1. α-GaN, B substitutional on Ga adjacent to a B substitutional on Ga, charge +1, C1 symmetry, local vibrational mode: the 8th highest of 13 found about its light atoms, in a phonon gap: r²SCAN (remark: its lab check passed, but had no case like this; further local modes may be missing) harmonic isotope shift for ¹¹B → ¹⁰B at both B atoms of the defect 4.2 cm^-1
2. 3C-SiC (F-43m), N on C's site next to interstitial H, 3C polytype, charge 0, C2v symmetry, local vibrational mode: the 2nd highest of 4: r²SCAN change in harmonic wavenumber upon deuteration at the defect's H site -389.1 cm^-1, ν(H)/ν(D) (harmonic, H → D at the defect) 1.364, ν$_{harm}$(¹⁵N) − ν$_{harm}$(¹⁴N) for isotopic substitution of the defect N -1.9 cm^-1
3. diamond-cubic Ge, substitutional Al atom adjacent to a substitutional N atom, at the measured lattice, charge -2, Cs symmetry, local vibrational mode: the 2nd highest of 5: r²SCAN (remark: the cell may be too small) ν$_{harm}$(¹⁵N) − ν$_{harm}$(¹⁴N) for isotopic substitution of the defect N -18.3 cm^-1
4. cubic C (Fd$\bar{3}$m, no. 227), substitutional Ge atom adjacent to a native C interstitial, charge -1, Cs symmetry, local vibrational mode: the highest of 5 found about its light atoms, mainly a stretch of C-C: r²SCAN (remark: the defect has a further local mode, which wasn't calculated) harmonic vibrational frequency shift on substituting ¹³C for the defect's ¹²C -37.3 cm^-1, ¹²C→¹³C isotope shift of the harmonic frequency for one C atom 1.32 Å from the defect's C -29.0 cm^-1
5. m-HfO$_2$, Ba substitutional on Hf adjacent to a S substitutional on O, charge +4, at a 3-fold site of O, C1 symmetry, local vibrational mode: the 2nd highest of 3, mainly a stretch of O-S: r²SCAN (remark: its lab check passed, but had no case like this) harmonic isotope shift for ³²S → ³⁴S at the S atom of the defect -9.7 cm^-1, change in harmonic vibrational frequency on ¹⁸O labelling of one ¹⁶O lying 1.54 Å from the S of the defect -30.7 cm^-1
6. monoclinic ZrO$_2$ (P2$_1$/c, no. 14), Mg substitutional on Zr, charge 0, C1 symmetry, local vibrational mode: the only one, mainly a stretch of O-O: r²SCAN (remark: its lab check passed, but had no case like this) harmonic ¹⁶O → ¹⁸O isotope shift for the defect O atom -24.8 cm^-1, Δω$_{harm}$ (¹⁶O → ¹⁸O, one O at 1.49 Å from the defect O) -23.3 cm^-1
7. zinc-blende InP, P on the In site adjacent to a S substitutional on P, charge +1, C3v symmetry, local vibrational mode: the 3rd highest of 6 found about its light atoms, 2-fold degenerate, in a phonon gap: r²SCAN (remark: its lab check passed, but had no case like this; further local modes may be missing) harmonic isotope shift for ³²S → ³⁴S at the S atom of the defect -2.4 cm^-1
8. zinc-blende AlAs (F-43m), C on As's site next to interstitial H, charge 0, C3v symmetry, local vibrational mode: the highest of 9, mainly a stretch of C-H: r²SCAN change in harmonic wavenumber upon deuteration at the defect's H site -721.4 cm^-1, ν(H)/ν(D) (harmonic, H → D at the defect) 1.366, harmonic vibrational frequency shift on substituting ¹³C for the defect's ¹²C -7.2 cm^-1
9. A-La$_2$O$_3$, Ge substitutional on La adjacent to the H interstitial, charge +2, C1 symmetry, local vibrational mode: the highest of 3 found about its light atoms, mainly a stretch of O-H: r²SCAN (remark: rough, as the stretch pulls hard on its neighbours) change in harmonic wavenumber upon deuteration at the defect's H site -964.9 cm^-1, ν(H)/ν(D) (harmonic, H → D at the defect) 1.374, change in harmonic vibrational frequency on ¹⁸O labelling of one ¹⁶O lying 0.97 Å from the H of the defect -11.5 cm^-1
10. zinc-blende BAs, C substitutional on As adjacent to the H interstitial, charge 0, C3v symmetry, local vibrational mode: the 9th highest of 9, degenerate, in a phonon gap: r²SCAN (remark: its lab check passed, but had no case like this) harmonic vibrational frequency shift on substituting ¹³C for the defect's ¹²C -5.3 cm^-1, harmonic isotope shift for ¹¹B → ¹⁰B at a B atom 1.42 Å from the defect's H 10.1 cm^-1
11. wurtzite AlN (P6$_3$mc, no. 186), B substitutional on Al adjacent to a Ga substitutional on Al, charge 0, Cs symmetry, local vibrational mode: the only one, mainly a stretch of N-B, in a phonon gap: r²SCAN (remark: its lab check passed, but had no case like this) Δω$_{harm}$ (¹¹B→¹⁰B at defect B) 5.2 cm^-1
12. wurtzite ZnO, Ga substitutional on Zn adjacent to a N substitutional on O, charge 0, Cs symmetry, local vibrational mode: the 2nd highest of 4: r²SCAN (remark: its lab check passed, but had no case like this; may lie within the host's longitudinal optical band) ν$_{harm}$(¹⁵N) − ν$_{harm}$(¹⁴N) for isotopic substitution of the defect N -15.7 cm^-1
13. zinc-blende CdTe (F-43m), vacancy of Te next to interstitial H, charge +1, C2v symmetry, local vibrational mode: the 3rd highest of 3, a bend or wag of H across its bonds to Cd and Cd: r²SCAN change in harmonic wavenumber upon deuteration at the defect's H site -147.9 cm^-1, ν(H)/ν(D) (harmonic, H → D at the defect) 1.411
14. cubic Y$_2$O$_3$ (Ia$\bar{3}$, no. 206), H interstitial adjacent to a native O interstitial, charge +1, C1 symmetry, local vibrational mode: the 3rd highest of 4, mainly a stretch of O-O: r²SCAN (remark: its lab check passed, but had no case like this; the structure may be metastable in r2SCAN) harmonic ¹⁶O → ¹⁸O isotope shift for the defect O atom -21.4 cm^-1, Δω$_{harm}$ (¹⁶O → ¹⁸O, one O at 1.48 Å from the defect O) -29.1 cm^-1
15. cubic In$_2$O$_3$, Mg substitutional on In adjacent to a Si substitutional on In, charge 0, C1 symmetry, local vibrational mode: the 6th highest of 6 found about its light atoms, in a phonon gap: r²SCAN (remark: its lab check passed, but had no case like this; the structure may be metastable in r2SCAN; further local modes may be missing; may lie within the host's longitudinal optical band) harmonic isotopic frequency shift on replacing ²⁴Mg with ²⁶Mg at the defect's Mg site -1.6 cm^-1